Computed values

At the r²SCAN+rVV10 level, NiZrHf2(110) [P4/mmm, No. 123] (8.9 Å film) shows a vacuum work function of 3.90 eV.
At the PBEsol level, Mn3Cr2V4(10-10) [P-3m1, No. 164] (13.9 Å film) shows a vacuum work function of 4.22 eV.
At the HSE06 level, a two-dimensional (2D) nanosheet of Mn3VTe8 shows a vacuum work function of 5.21 eV.
At the r2SCAN level, In2AgNi2(11-20) [P3m1, No. 156] (4.3 Å film) shows a vacuum work function of 4.35 eV.
According to r2SCAN, Zn4Cu2Y3(001) [C2/m, No. 12] (22.7 Å film) has a vacuum work function of 3.14 eV.
At the r2SCAN level, the (110) surface of Hf3Cu [P4/mmm] (11.0 Å film) shows a vacuum work function of 3.98 eV.
At the r2SCAN level, PtRh2Ir(10-10) [R-3m, No. 166] (7.8 Å film) shows a vacuum work function of 5.20 eV.
According to SG4, Ga2Au2HfLa(11-20) [P-6m2, No. 187] (8.9 Å film) has a vacuum work function of 4.09 eV.